N [P6_3/mmc, #194], at 1.5 GPa
functional: HSE06+D3
mean electron mass: 1.34 electron masses

C3H12GaN [R3m, #160], at 8 GPa
functional: HSE06+D3
remark: doubtful
mean electron mass: 1.53 electron masses

CS14 [R-3m, #166], -1.5% biaxial strain in the (0001) plane
functional: DFT-r2SCAN
mean electron mass: 0.68 electron masses

orthorhombic Ba2In2O5, +1% biaxial strain in the (001) plane, other dimensions held
functional: DFT-PBEsol
mean electron mass: 0.24 electron masses

As2Se3 [C2/m], at 4.5 GPa
functional: DFT (LDA)
mean electron mass: 0.20 electron masses
expt.: As2Se3 (phase not stated) at ambient pressure: electron mass 0.36 m_e

SnS2 [P21/c]
functional: DFT-PBEsol
mean electron mass: 0.28 electron masses

InGaWO6 [P-31c]
functional: DFT-HSE06
mean electron mass: 1.28 electron masses

SrTlO6Cl [P312, #149]
functional: DFT-PBEsol
mean electron mass: 0.44 electron masses